DFT results

When an F atom (in F5W; bonded to W; one of 4 alike) of the adsorbed product of the step O-H* + WF6 → O-WF5* + HF on hydroxylated wurtzite ZnO(0001), with 5.6 bridging OH per nm² (coverage 0.92 per nm²) is calculated with r²SCAN ΔSCF on r²SCAN+rVV10 geometries (remark: not checked against measurements; the slab has an unscreened polarization field; the product may have lower forms; less sure, as electrons probably drifted into a level that the hole pulls down), the F 1s XPS chemical shift referenced to the F atom bonded to W in the free WF$_{6}$ molecule is -6.08 eV and the core-hole screening part of the F 1s CLS relative to F bonded to W in an isolated WF$_{6}$ molecule is -1.27 eV.
We ran PBEsol ΔSCF on r²SCAN+rVV10 geometries on an F atom (in F5Mo; bonded to Mo; F-Mo 1.92 Å) of reacted MoF6 (split into F5Mo (on N) and F (on Si)) on amorphous Si3N4 with 4.3 NH2 and 4.3 NH per nm² (coverage 0.86 per nm²) (remark: not checked against measurements; one small patch, and a learned potential made the glass; the surface is metastable, as it has a lower form; other products may be lower; less sure, as electrons probably drifted into a level that the hole pulls down) and found that its F 1s XPS chemical shift referenced to the F atom bonded to Mo in the free MoF$_{6}$ molecule is -5.60 eV.
We ran PBEsol ΔSCF on r²SCAN+rVV10 geometries on an F atom (in CF2; bonded to C; one of 2 alike) of reacted CF4 (split into CF2 (on Ta) and 2 × F (on Ta)) on clean cubic TaN(100) in a distorted geometry (coverage 0.65 per nm²) (remark: not checked against measurements; the thin slab distorts; the surface is metastable, as it has a lower form; the slab is probably too thin, so it may be 0.4 eV off; other products may be lower) and found that its F 1s binding energy shift relative to F bonded to C in gas-phase CF$_{4}$ (work function of the adsorbate-free surface added) is -5.05 eV.
When an F atom (in F5W; bonded to W, and to Hf of the surface; F-W 2.10 Å, F-surface Hf 2.13 Å; one of 2 alike) of the adsorbed product of the step O-H* + WF6 → O-WF5* + HF on surface-hydroxylated m-HfO$_{2}$(-111) (2.3 OH_t and 2.3 OH_br per nm²) (coverage 0.76 per nm²) is calculated with HSE06 ΔSCF on r²SCAN+rVV10 geometries (remark: not checked against measurements; the product may have lower forms), the F 1s XPS chemical shift referenced to the F atom bonded to W in the free WF$_{6}$ molecule is -3.61 eV.
When an F atom (bonded to C; one of 2 alike) of intact adsorbed CHF3 on amorphous Al$_{2}$O$_{3}$ surface at a coverage of 7.2 F atoms per nm² (coverage 0.90 per nm²) is calculated with r²SCAN ΔSCF on r²SCAN+rVV10 geometries (remark: not checked against measurements; one small patch, and a learned potential made the glass; the surface is metastable, as it has a lower form), the F 1s XPS chemical shift referenced to the F atom bonded to C in the free CHF$_{3}$ molecule is 0.74 eV, the initial-state component of the F 1s binding energy shift with respect to F bound to C in gaseous CHF$_{3}$ is 1.54 eV and the core-hole screening part of the F 1s CLS relative to F bonded to C in an isolated CHF$_{3}$ molecule is -0.80 eV.
We ran PBEsol ΔSCF on r²SCAN geometries on the point defect F$_{\mathrm{i}}$ in diamond-cubic Ge [Fd-3m] (at the measured lattice, charge +1, atom: F with 2 Ge at 1.90 Å, part of the defect) (remark: such values missed their lab check, which had only other elements; one k-point can split like atoms by about 0.3 eV) and found that its F 1s core-level binding energy shift relative to interstitial F in charge state -1 is 3.54 eV.
We ran HSE06 ΔSCF on r²SCAN geometries on F on O's site next to interstitial F in α-quartz SiO2 [P3221] (charge 0, atom: F with 1 Si at 1.59 Å, part of the defect, the higher in binding energy of 2 such) (remark: such values missed their lab check, which had only other elements) and found that its ΔE$_{B}$(F 1s) relative to F_O (q = +1) is -3.76 eV.
We ran RPBE ΔSCF on r²SCAN+rVV10 geometries on an F atom (in CHF; bonded to C) of reacted CF (turned into CHF (with H from the slab, on Ru)) on H_fcc/Ru(0001) at θ_H = 1 (coverage 0.99 per nm²) (remark: not checked against measurements; other products may be lower) and found that its F 1s binding energy shift relative to F bonded to H in gas-phase HF (work function of the adsorbate-free surface added) is -4.49 eV.
We ran PBEsol ΔSCF on r²SCAN geometries on a nearest-neighbor V$_{\mathrm{O}}$–F$_{\mathrm{O}}$ pair in alpha-BeO (charge +1, atom: F with 4 Be at 1.75 to 2.09 Å, part of the defect) (remark: such values missed their lab check, which had only other elements) and found that its ΔE$_{B}$(F 1s) relative to F_O (q = +1) is -0.27 eV.
We ran PBEsol ΔSCF on r²SCAN+rVV10 geometries on an F atom (bonded to Si of the surface; one of 3 alike) of reacted SF6 (split into F3S (on Si) and 3 × F (on Si)) on clean (100) surface of silicon with p(2×2) ordering of buckled dimers (coverage 0.85 per nm²) (remark: not checked against measurements; other products may be lower) and found that its F 1s XPS chemical shift referenced to the F atom bonded to S in the free SF$_{6}$ molecule is -4.38 eV.
When an F atom (in C5HF6O2; bonded to C; one of 6 alike) of reacted hexafluoroacetylacetone (enol) (split into C5HF6O2 (on Ga) and H (on O)) on a-InGaZnO$_{4}$ (6.9 OH/nm²) (coverage 0.86 per nm²) is calculated with PBEsol ΔSCF on r²SCAN+rVV10 geometries (remark: not checked against measurements; one small patch, and a learned potential made the glass; the surface is metastable, as it has a lower form; other products may be lower), the ΔE$_{B}$(F 1s) vs. Hhfac(g) (F bound to C, 1.35 Å from its heavy neighbor) is -1.02 eV.
When an F atom (bonded to C; one of 3 alike) of intact adsorbed CF3COOH on pristine (001) facet of C54-type TiSi$_{2}$ (coverage 0.64 per nm²) is calculated with r²SCAN ΔSCF on r²SCAN+rVV10 geometries (remark: not checked against measurements; the thin slab distorts; the surface is metastable, as it has a lower form), the F 1s binding energy shift relative to F bonded to C in gas-phase CF$_{3}$COOH (work function of the adsorbate-free surface added) is -2.24 eV, the initial-state component of the F 1s binding energy shift with respect to F bound to C in gaseous CF$_{3}$COOH, vacuum-referenced by adding the adsorbate-free surface's work function is -0.24 eV and the F 1s BE shift due to final-state effects, referenced to F bound to C in CF$_{3}$COOH vapor (WF of the adsorbate-free surface added to the BE) is -2.00 eV.
We ran RPBE ΔSCF on r²SCAN+rVV10 geometries on an F atom (bonded to 2 Al of the surface) of reacted hexafluorobutadiene (split into 2 × F (on Al) and C4F4 (on Al and Ni)) on clean NiAl(110) (coverage 1.08 per nm²) (remark: not checked against measurements; other products may be lower) and found that its core-level shift (CLS) of F 1s, after addition of the surface's pre-adsorption work function, with respect to F bonded to C and 1.35 Å from its heavy neighbour in the free C$_{4}$F$_{6}$ molecule is -4.04 eV.
We ran r²SCAN ΔSCF on r²SCAN+rVV10 geometries on an F atom (bonded to B; accepting an H bond from O; one of 3 alike) of intact adsorbed BF3 on (111) surface of TiN with a full oxygen overlayer where the next nitrogen layer would lie and hydrogen on every third oxygen atom (coverage 1.08 per nm²) (remark: not checked against measurements; an idealized termination) and found that its F 1s binding energy shift relative to F bonded to B in gas-phase BF$_{3}$ (work function of the adsorbate-free surface added) is -5.10 eV, its initial-state component of the F 1s binding energy shift with respect to F bound to B in gaseous BF$_{3}$, vacuum-referenced by adding the adsorbate-free surface's work function is -2.67 eV and its F 1s BE shift due to final-state effects, referenced to F bound to B in BF$_{3}$ vapor (WF of the adsorbate-free surface added to the BE) is -2.43 eV.
When an F atom (bonded to C; one of 3 alike) of intact adsorbed CF3COOH on Mo(110), with half a layer of O in threefold hollows (2×1) (coverage 0.89 per nm²) is calculated with r²SCAN ΔSCF on r²SCAN+rVV10 geometries (remark: not checked against measurements; at best metastable, as a reacted form is lower), the F 1s binding energy shift relative to F bonded to C in gas-phase CF$_{3}$COOH (work function of the adsorbate-free surface added) is -1.21 eV, the initial-state component of the F 1s binding energy shift with respect to F bound to C in gaseous CF$_{3}$COOH, vacuum-referenced by adding the adsorbate-free surface's work function is 0.62 eV and the F 1s BE shift due to final-state effects, referenced to F bound to C in CF$_{3}$COOH vapor (WF of the adsorbate-free surface added to the BE) is -1.83 eV.
When the point defect F$_{\mathrm{O}}$ in monoclinic ZrHfO$_{4}$ [Pc] (polar orthorhombic phase, Hf and Zr in alternate (001) planes, charge -1, on the O site with 2 Zr at 2.03 to 2.16 Å and 1 Hf at 2.13 Å, atom: F with 2 Zr at 2.21 to 2.24 Å, 1 Hf at 2.26 Å and 6 O at 2.44 to 2.84 Å, part of the defect) is calculated with HSE06 ΔSCF on r²SCAN geometries (remark: such values missed their lab check, which had only other elements), the ΔE$_{B}$(F 1s) relative to F_O (q = +1) is -0.53 eV.